amorphous InGaZnO₄ quenched at 3 K/ps, O atom (bonded to 1 In, 1 Ga and 1 Zn; 3.24 Å from the defect) at an O vacancy (charge +2; the missing O was bonded to 1 In, 2 Ga and 1 Zn; nearest metals In at 2.2 Å, Zn at 2.4 Å, Ga at 2.5 Å, Ga at 2.8 Å and In at 3.1 Å) | LAK on r²SCAN geometries (remark: such values missed their lab check; a learned potential made the glass) | quadrupole coupling C_Q of ¹⁷O: 5.28 MHz